Calculated properties

| formula | space group | theory | result |
|---|---|---|---|
| La2CuZn5 | Cmcm | r2SCAN | ⟨V_Bader⟩(La) 23.3 Å³; ⟨V_Bader⟩(Cu) 22.2 Å³; ⟨V_Bader⟩(Zn) 18.6 Å³ |
| PbBi4S7 | Cm | r²SCAN+rVV10 | ⟨V_Bader⟩(Pb) 24.6 Å³; ⟨V_Bader⟩(Bi) 22.2 Å³; ⟨V_Bader⟩(S) 28.1 Å³ |
| ScMgRh4Ga2 | P4/mmm | r2SCAN | ⟨V_Bader⟩(Sc) 9.1 Å³; ⟨V_Bader⟩(Mg) 4.9 Å³; ⟨V_Bader⟩(Rh) 18.9 Å³; ⟨V_Bader⟩(Ga) 12.5 Å³ |
| Sc4GeN2S | P-6m2 | r2SCAN | ⟨V_Bader⟩(Sc) 10.0 Å³; ⟨V_Bader⟩(Ge) 27.0 Å³; ⟨V_Bader⟩(N) 15.1 Å³; ⟨V_Bader⟩(S) 21.8 Å³ |
| Hf8Pd3Zn | P4/mmm | r2SCAN | ⟨V_Bader⟩(Hf) 17.5 Å³; ⟨V_Bader⟩(Pd) 22.3 Å³; ⟨V_Bader⟩(Zn) 20.1 Å³ |
| RbInThBr6 | P-31c | r²SCAN+rVV10 | ⟨V_Bader⟩(Rb) 29.6 Å³; ⟨V_Bader⟩(In) 32.3 Å³; ⟨V_Bader⟩(Th) 21.4 Å³; ⟨V_Bader⟩(Br) 43.9 Å³ |
| ZrSnGe2O7 | C2 | r2SCAN | ⟨V_Bader⟩(Zr) 10.5 Å³; ⟨V_Bader⟩(Sn) 19.6 Å³; ⟨V_Bader⟩(Ge) 7.7 Å³; ⟨V_Bader⟩(O) 15.0 Å³ |
| Mg3ZnO4 | Cm | r2SCAN | ⟨V_Bader⟩(Mg) 5.0 Å³; ⟨V_Bader⟩(Zn) 10.8 Å³; ⟨V_Bader⟩(O) 17.1 Å³ |